DFT results

| compound | symmetry | case | method | remark | energy of formation [eV] |
|---|---|---|---|---|---|
| HfZr2TiN4 | No. 25 | neutral N monovacancy (V_N) (site 3 of 4), 32-atom cell, from the pure elements | PBEsol | - | 3.36 |
| Sc5InN6 | No. 65 | neutral N monovacancy (V_N) (site 1 of 4), 24-atom cell, from the pure elements | MACE-MPA-0 (machine-learned potential) | - | 1.90 |
| ZrTi2N3 | No. 139 | neutral Ti monovacancy (V_Ti), 30-atom cell, from the pure elements | r2SCAN | - | 2.42 |
| SiGe | No. 8 | neutral interstitial H atom (H_i), 32-atom cell, Ge-rich | LDA | doubtful: it includes the strain energy of another functional's geometry | 1.29 |
| Be2Al3GaO8 | Pm | neutral O vacancy (site 5 of 8), 42-atom cell, from the pure elements | PW91 | doubtful: it includes the strain energy of another functional's geometry | 6.41 |
| MgZn2S2Se | No. 156 | neutral native Se interstitial (Se_i), 24-atom cell, from the pure elements | PBE | doubtful: it includes the strain energy of another functional's geometry | 2.62 |
| CoNiSi4 | No. 166 | neutral interstitial H atom (H_i), 24-atom cell, from the pure elements | PBEsol | - | 1.02 |
| MnS | Fm-3m | neutral S vacancy, 32-atom cell, S-rich | LDA | doubtful | 1.72 |
| magnesia | No. 225 | neutral native O interstitial (O_i), 54-atom cell, Mg-rich | PBEsol | - | 8.11 |
| Zr2CSi | No. 26 | neutral native Si interstitial (Si_i), 32-atom cell, from the pure elements | r2SCAN | doubtful: it includes the strain energy of another functional's geometry | 2.67 |
| zinc telluride | No. 119 | neutral Te antisite on the Zn site (Te_Zn), under -1% of biaxial strain in the (001) plane, 32-atom cell, Te-rich | PBE | - | 1.71 |
| AuAg2 | No. 8 | neutral Ag monovacancy (V_Ag) (site 2 of 8), 36-atom cell, Au-rich | r²SCAN+D3(BJ) | doubtful: it includes the strain energy of another functional's geometry | 0.79 |